formula & space group & system & theory & remark & ¹⁷O isotropic hyperfine coupling constant [MHz] & anisotropic ¹⁷O hyperfine coupling constant b (A∥ = a + 2b) [MHz] \\
\hline
monoclinic ZrO2 & P21/c & Sn on Zr's site, charge -1, spin 1/2, about C1 symmetry, nucleus: O with 2 Zr at 2.01 to 2.12 Å and 1 Sn at 2.07 Å, 2.07 Å from the atom with the most spin & r²SCAN on HSE06 geometries & this charge is never the stable one; in a test radical the isotropic part was over 25% off the all-electron value & -61.8 & -8.96 \\